Calculated properties

1. BiBaPO6 (P312): r²SCAN+D3(BJ) average volume per atom 14.5 Å^3/atom
2. PtSbSe (Pmn21): r²SCAN electron-phonon coupling strength λ 0.531, electron MFP at room temperature 5.451 nm
3. SnV4C2Se (P-6m2): HSE06 D(E) averaged from about 0.2 eV below to about 0.2 eV above E_F 0.477 states/eV per atom
4. TiCo3B (Pm-3m): GGA-PBEsol G_H 117.8 GPa, Young's modulus (Voigt–Reuss–Hill average) 303.5 GPa, elastic tensor component C11 493.9 GPa, elastic tensor component C12 110.8 GPa, elastic tensor component C44 84.19 GPa, VRH Poisson's ratio 0.288
5. CdZn2HgSeTe3 (Cm), +2% biaxial strain in the (001) plane: BEEF-vdW E_strained − E_unstrained 3.225 meV per atom, mean in-plane normal stress in the tension-positive convention 0.830 GPa
6. WVSi2C4 (P3m1), on the lattice of HfWSi2C4: PET-OMAD-S (machine-learned potential) minimum optical phonon frequency ω_min at the Γ point (imaginary modes negative) 93.66 cm^-1
7. NiW2 (Cmmm): GGA-PBEsol bulk modulus B_0 291 GPa
8. ZrV3Co2 (Fmm2): HSE06 D(E) averaged from about 0.4 eV below to about 0.4 eV above E_F 0.535 states/eV per atom, G_H 47.27 GPa, Young's modulus (Voigt–Reuss–Hill average) 131.2 GPa, highest phonon frequency at q = 0 for the cell used in the calculation 334.1 cm^-1, VRH Poisson's ratio 0.388, longitudinal acoustic velocity (polycrystalline average) 5.930 km/s
9. Zn4Be2S5Se (P3m1): MACE-MPA-0 (machine-learned potential) average volume per atom 18.9 Å^3/atom
10. In3NAsSb (P3m1), -0.5% uniaxial strain along [1-100]: MS2 D(E) averaged from about 0.2 eV below to about 0.2 eV above E_F 0.169 states/eV per atom
11. In4Sb3Se (I-42m): SevenNet-0 (machine-learned potential) bulk modulus B_0 33 GPa
12. GaMg3La4 (R-3m), at 3 GPa: HSE06 minimum optical phonon frequency ω_min at the Γ point (imaginary modes negative) 70.26 cm^-1
13. Al2In2As3Sb (Pmm2): r²SCAN formation energy -0.42 eV atom⁻¹
14. GaPd2Sc (P4/mmm): GGA-PBEsol D(E) averaged from about 0.2 eV below to about 0.2 eV above E_F 0.522 states/eV per atom, average electron speed at the Fermi level 5.055 10⁵ m/s, G_H 35.60 GPa, Young's modulus (Voigt–Reuss–Hill average) 98.51 GPa, elastic tensor component C11 159.7 GPa, elastic tensor component C12 130.6 GPa
15. La4O (Pm-3m): r²SCAN bulk modulus B_0 47 GPa
16. GaAl4P4Bi (R3m): GGA-PBEsol (remark: without LO-TO splitting) highest Γ-point phonon frequency 440 cm^-1